First-principles data

When TiSnS4 [P-3m1, #164] is calculated with optB86b-vdW, the cell volume per atom is 21 Å3/atom.
When Ga2AlP3 [I-4m2, #119] (constrained to the Ga2AlAs3 lattice) is calculated with HSE06@PBE, the computed Eg is 1.7 eV.